When CaSn2 (P-3m1) (+3% strain applied along the [11-20] axis) is calculated with LDA, the energy relative to the unstrained cell is 2.240 meV/atom and the uniaxial stress, positive in tension is 0.773 GPa.

We ran r2SCAN on hexagonal diamond silicon (P63/mmc) (+2% biaxial strain parallel to (11-20), zero out-of-plane strain) and found that its energy relative to the unstrained cell is 11.96 meV/atom and its mean in-plane stress, positive in tension is 4.557 GPa.

When ordered In0.2Al0.8P0.8Sb0.2 (R3m) (-1.5% strain applied along the [11-20] axis) is calculated with GAM, the energy relative to the unstrained cell is 1.924 meV/atom and the uniaxial stress, positive in tension is -1.739 GPa.

When ScInGaN3 (P3m1) (uniaxial strain ∥ [0001]: +1.5%, transverse dimensions constant) is calculated with TM, the energy relative to the unstrained cell is 3.304 meV/atom and the uniaxial stress, positive in tension is 5.647 GPa.

When Ga2SeTe2 (Imm2) (+3% biaxial strain parallel to (001), zero out-of-plane strain) is calculated with LDA, the energy relative to the unstrained cell is 12.10 meV/atom and the mean in-plane stress, positive in tension is 2.317 GPa.

When TiNiGe (Pnma) (+1.5% biaxial strain in the (001) plane) is calculated with PBEsol, the energy relative to the unstrained cell is 5.540 meV/atom and the mean in-plane stress, positive in tension is 4.262 GPa.

When ordered CdS0.5Se0.5 (R3m) (+3% biaxial strain parallel to (0001), zero out-of-plane strain) is calculated with MS1, the energy relative to the unstrained cell is 15.62 meV/atom and the mean in-plane stress, positive in tension is 3.153 GPa.

We ran vdW-DF3-opt1 on CaPtAs2O8 (C2/m) (-1% biaxial strain in the (001) plane) and found that its energy relative to the unstrained cell is 1.086 meV/atom and its mean in-plane stress, positive in tension is -1.137 GPa.

When AgTlGeF6 (P312) (ε_biax = -1.5% in the (0001) plane) is calculated with r2SCAN, the energy relative to the unstrained cell is 1.683 meV/atom and the mean in-plane stress, positive in tension is -0.991 GPa.

We ran PET-OMat-S+D3(BJ) (machine-learned potential) on post-perovskite magnesium metasilicate (-2% strain applied along the [010] axis) and found that its energy relative to the unstrained cell is 3.926 meV/atom and its uniaxial stress, positive in tension is -7.712 GPa.

We ran PBEsol on NaAlSe2 (C2/c) (ε_biax = +0.8% in the (001) plane) and found that its energy relative to the unstrained cell is 0.179 meV/atom and its mean in-plane stress, positive in tension is 0.260 GPa.

We ran PBEsol on magnesium metavanadate (C2/m) (ε_biax = +1.6% in the (001) plane) (remark: doubtful: this method may have relaxed the cell to another structure than the given one) and found that its energy relative to the unstrained cell is 1.048 meV/atom and its mean in-plane stress, positive in tension is 0.851 GPa.

When zinc blende ZnS (F-43m) (-1% strain applied along the [001] axis) is calculated with vdW-DF3-opt1, the energy relative to the unstrained cell is 0.424 meV/atom and the uniaxial stress, positive in tension is -0.553 GPa.

When hexagonal-diamond Ge (P63/mmc) (+1% uniaxial strain along [1-100]) is calculated with optB88-vdW, the energy relative to the unstrained cell is 0.725 meV/atom and the uniaxial stress, positive in tension is 1.034 GPa.

We ran PBEsol on ordered ZnS0.25Se0.5Te0.25 (Pmm2) (+1.2% [100]/[010] shear strain) and found that its energy relative to the unstrained cell is 0.188 meV/atom and its shear stress is 0.219 GPa.

We ran GFN1-xTB (tight binding) on SnSi2Ge3 (Cm) (+2% biaxial strain in the (001) plane) and found that its energy relative to the unstrained cell is 7.018 meV/atom and its mean in-plane stress, positive in tension is 2.255 GPa.